{"compound": "Au3 Cu1 Fe4 O8", "space_group": "R3̄m", "method": "r²SCAN+U", "V/N [A^3/atom]": 12.2}
{"compound": "Ba1 Ca1 Sr4", "space_group": "P3̄m1", "method": "r2SCAN meta-GGA", "V/N [A^3/atom]": 54.7}
{"compound": "Cs2 Pt1 Se8 Te8", "space_group": "P4̄b2", "method": "r²SCAN+rVV10", "V/N [A^3/atom]": 34.0}
{"compound": "Al1 C1 Y1", "space_group": "Cmcm", "method": "rev-vdW-DF2", "V/N [A^3/atom]": 16.2}
{"compound": "B24 K1 N30 Rb1", "space_group": "P1", "method": "r²SCAN+rVV10", "V/N [A^3/atom]": 10.9}
{"compound": "Cl4 Ga7 Hf8 N8 S2", "space_group": "P3̄", "method": "r²SCAN+rVV10", "V/N [A^3/atom]": 17.0}
{"compound": "AlGe2Si2As", "space_group": "P3m1", "method": "r²SCAN+rVV10", "V/N [A^3/atom]": 21.8}
{"compound": "Na1 Pr1 S2", "space_group": "P4/mmm", "method": "r²SCAN+rVV10", "V/N [A^3/atom]": 23.9}
{"compound": "Dy4Mg2HfZrO12", "space_group": "P-1", "method": "r²SCAN+rVV10", "V/N [A^3/atom]": 12.0}
{"compound": "B4 Cr1 N1 O6", "space_group": "P6₃mc", "method": "r²SCAN+U", "V/N [A^3/atom]": 7.9}
{"compound": "H1 O1 Tm1", "space_group": "P4̄3m", "method": "r2SCAN meta-GGA", "V/N [A^3/atom]": 12.1}
{"compound": "Mo3 O8 S6 Si4", "space_group": "P6̄2m", "method": "r²SCAN+rVV10", "V/N [A^3/atom]": 15.9}